Simulation summary

With r2SCAN+rVV10, we obtain for S adsorbed on clean Ge(100)-p(2×2) with tilted dimers, 3.1 atoms/nm² (surface unit cell of 1.28 nm²) (remark: a rebuilt layer, which a real surface needn't reach) a mean atoms-in-molecules (AIM) charge by Bader partitioning for added S with Ge coordination number 2 of -0.77 e and a mean S-Ge bond length for added S bonded to 2 Ge of 2.372 angstrom. With r2SCAN+rVV10, we obtain for initially bare 4H-SiC(11-20) after adsorption of 3.7 HBr per nm² (surface unit cell of 1.07 nm²) a mean atoms-in-molecules (AIM) charge by Bader partitioning for added H with C coordination number 1 of 0.08 e and a mean H-C bond length for added H bonded to 1 C of 1.096 angstrom. Calculations on AlN(0001), with OH on three in four of the top Al atoms and H2O on the rest, after adsorbing 2.0 HF per nm² (1.00 nm² cell) with r2SCAN+rVV10 (remark: a rebuilt layer, which a real surface needn't reach; the polar slab has an unscreened field; the starting surface has a lower form) yield a mean atoms-in-molecules (AIM) charge by Bader partitioning for added F with Al coordination number 1 of -0.89 e and a mean F-Al bond length for added F bonded to 1 Al of 1.677 angstrom.